{"compound": "a free-standing (110) film of 6 cation layers cut from tetragonal (P42/nmc) ZrO2", "system": "indexed on a 3.6 × 3.6 × 5.2 Å cell, with 1 × (O replaced by 2 F) on each face per 26 Å² cell", "method": "LDA on r2SCAN+rVV10 geometries", "remark": "not checked against measurements", "energy of the crystal that it was cut from relative to the bulk monoclinic (P21/c) phase [meV per cation]": 54.7}